Task: estimate the DFT-r2SCAN result for NaTiO5P (Pna21, no. 33).
Answer: shortest P–O bond length 1.53 Å, shortest Ti–O bond length 1.74 Å and shortest Na–O bond length 2.36 Å

Task: estimate the DFT-r2SCAN result for Au3AgCa (Cmcm, no. 63).
Answer: calculated VBM–CBM gap 0.00 eV

Q: What does DFT-r2SCAN give for AlNi2Sc (P63/mmc, no. 194)?
A: The unscreened plasma frequency is 3.96 eV, the r.m.s. Fermi speed is 3.31 ×10⁵ m/s, the product of resistivity and mean free path is 11.1 ×10⁻¹⁶ Ω m², the minimum plasma energy ħω_p is 3.26 eV, the highest plasma frequency ω_p in any direction is 5.07 eV and the product of resistivity and electron mean free path along the most favourable axis is 7.52 ×10⁻¹⁶ Ω m².

Task: estimate the DFT-r2SCAN result for Mn2TaTi3 (P4/mmm, no. 123).
Answer: formation energy per atom -0.04 eV/atom